{"compound": "AgBC4N4", "space_group": "P-43m", "system": "Cl_{Ag}, 1-in-4 replacement", "method": "DFT (PBEsol)", "substitution energy E_sub [eV]": 1.87}
{"compound": "NbS2H", "system": "Se substituting for S in a sheet, 1 in 18", "method": "PET-OMat-S (machine-learned potential)", "substitution energy E_sub [eV]": 0.14}
{"compound": "Pd2Al", "space_group": "Pnma", "system": "Cd substituting for Al, 1 in 8", "method": "MS-B86bl", "substitution energy E_sub [eV]": 2.03}
{"compound": "Ti3SiO", "space_group": "Cmcm", "system": "Br_{O}, 1-in-6 replacement", "method": "hybrid DFT (HSE06)", "remark": "doubtful: it includes the strain energy of another functional's geometry", "substitution energy E_sub [eV]": 7.30}
{"compound": "Ag2ZnSiO4", "space_group": "Pc", "system": "Cd substituting for Zn, 1 in 4", "method": "hybrid DFT (HSE06)", "substitution energy E_sub [eV]": 1.12}
{"compound": "TaNi8", "space_group": "I4/mmm", "system": "Co_{Ni} (next to 11 Ni and 1 Ta), 1-in-24 replacement", "method": "DFT (PBEsol)", "substitution energy E_sub [eV]": 0.24}
{"compound": "Pt2AgSe4", "space_group": "I41/amd", "system": "Pd_{Pt}, 1-in-8 replacement", "method": "r²SCAN+SOC", "remark": "doubtful: it includes the strain energy of another functional's geometry", "substitution energy E_sub [eV]": 0.03}
{"compound": "Sc2Ir", "space_group": "Fd-3m", "system": "Ru_{Ir}, 1-in-8 replacement", "method": "vdW-DF-cx", "remark": "doubtful: it includes the strain energy of another functional's geometry", "substitution energy E_sub [eV]": 1.08}
{"compound": "Pd7SnP2Te2", "space_group": "I4/mmm", "system": "Sb_{Te}, 1-in-4 replacement", "method": "mBEEF", "remark": "doubtful: it includes the strain energy of another functional's geometry", "substitution energy E_sub [eV]": 0.11}
{"compound": "ZnInGa3", "space_group": "P1", "system": "Cd_{Zn}, 1-in-5 replacement", "method": "PET-OMAD-S (machine-learned potential)", "substitution energy E_sub [eV]": 0.16}
{"compound": "TiNi2ZnAl4", "space_group": "I4/mmm", "system": "Ta_{Ti}, 1-in-4 replacement", "method": "SevenNet-l3i5 (machine-learned potential)", "substitution energy E_sub [eV]": 0.61}
{"compound": "Zr2TiIn", "space_group": "P4/mmm", "system": "Ta_{Zr}, 1-in-16 replacement", "method": "r²SCAN+SOC", "substitution energy E_sub [eV]": 0.63}
{"compound": "Sc5GaN6", "space_group": "Pmmm", "system": "O substituting for N (site 2 of 4), 1 in 24", "method": "hybrid DFT (HSE06)", "substitution energy E_sub [eV]": -2.88}
{"compound": "AlSb", "space_group": "Pa-3", "system": "Cd_{Al}, 1-in-16 replacement", "method": "DFT (PBEsol)", "substitution energy E_sub [eV]": 0.24}
{"compound": "α-Sn", "space_group": "Fd-3m", "system": "Na substituting for Sn, 1 in 32", "method": "AM05", "remark": "doubtful: it includes the strain energy of another functional's geometry", "substitution energy E_sub [eV]": 1.63}
{"compound": "AuAg2GeSe4", "space_group": "I-4", "system": "Sb_{Ag} (site 2 of 2), 1-in-8 replacement", "method": "DFT (PBEsol)", "substitution energy E_sub [eV]": 0.04}
{"compound": "AgCNS", "space_group": "Pnnm", "system": "Cd_{Ag}, 1-in-8 replacement", "method": "DFT (PBEsol)", "substitution energy E_sub [eV]": 0.79}
{"compound": "chalcopyrite AgAlS2", "space_group": "I-42d", "system": "Hg substituting for Ag, 1 in 8", "method": "DFT (LDA)", "remark": "doubtful: it includes the strain energy of another functional's geometry", "substitution energy E_sub [eV]": 1.30}
{"compound": "MoIr3", "space_group": "P63/mmc", "system": "Y_{Mo}, 1-in-6 replacement", "method": "PET-OMAD-S (machine-learned potential)", "substitution energy E_sub [eV]": -0.42}
{"compound": "Cd2HgZnS4", "space_group": "Pm", "system": "In substituting for Hg, 1 in 4", "method": "DFT (r2SCAN)", "substitution energy E_sub [eV]": -0.27}
{"compound": "Sn2Ge4Te7", "space_group": "R-3m", "system": "Si_{Ge} (site 2 of 2), 1-in-16 replacement", "method": "DFT (LDA)", "remark": "doubtful: it includes the strain energy of another functional's geometry", "substitution energy E_sub [eV]": 0.42}
{"compound": "Sr2PdZnAl6", "space_group": "R-3", "system": "Pb substituting for Al, 1 in 24", "method": "r²SCAN+SOC", "remark": "doubtful: it includes the strain energy of another functional's geometry", "substitution energy E_sub [eV]": 0.92}
{"compound": "Sc3Rh2In3", "space_group": "P-62m", "system": "Al substituting for In, 1 in 9", "method": "PET-MAD-S 1.6 (machine-learned potential)", "substitution energy E_sub [eV]": 0.09}
{"compound": "infinite-layer CaCuO2", "system": "N_{O}, 1-in-16 replacement", "method": "r²SCAN+D4", "substitution energy E_sub [eV]": 4.61}
{"compound": "rock-salt InSe", "system": "Nb_{In}, 1-in-16 replacement", "method": "BEEF-vdW", "remark": "doubtful", "substitution energy E_sub [eV]": -0.21}
{"compound": "Pt4S4Se3Te", "space_group": "P3m1", "system": "Cr substituting for Pt (next to 6 Se), 1 in 12", "method": "rVV10", "substitution energy E_sub [eV]": -0.27}
{"compound": "HgWO4", "space_group": "C2/c", "system": "S_{O} (4-fold site), 1-in-16 replacement", "method": "DFT (PBEsol)", "substitution energy E_sub [eV]": 2.41}
{"compound": "Ag2La4HgSn", "space_group": "Pmmm", "system": "Sb substituting for Sn, 1 in 4", "method": "DFT (r2SCAN)", "substitution energy E_sub [eV]": -0.69}
{"compound": "stannite-type Cu2CdGeTe4", "system": "Pb_{Cd}, 1-in-5 replacement", "method": "r²SCAN+rVV10", "remark": "doubtful", "substitution energy E_sub [eV]": 0.81}
{"compound": "YSc3In2N6", "space_group": "P-3m1", "system": "Ge_{In}, 1-in-8 replacement", "method": "DFT (r2SCAN)", "substitution energy E_sub [eV]": 1.67}
{"compound": "VSe", "space_group": "Cmcm", "system": "Pt_{V}, 1-in-16 replacement", "method": "PET-OMat-S (machine-learned potential)", "remark": "doubtful", "substitution energy E_sub [eV]": 1.11}
{"compound": "W4Ag", "space_group": "I4/m", "system": "Cd_{Ag}, 1-in-5 replacement", "method": "DFT (LDA)", "remark": "doubtful: it includes the strain energy of another functional's geometry", "substitution energy E_sub [eV]": -0.27}